{"compound": "ZrHfS4", "space_group": "P2/m", "method": "HSE06@PBE", "calculated minimum direct band gap [eV]": 1.822}
{"compound": "NaSnP", "space_group": "P63mc", "system": "+3% biaxial strain in the (10-10) plane", "method": "DFT (PBE)", "calculated minimum direct band gap [eV]": 0.864}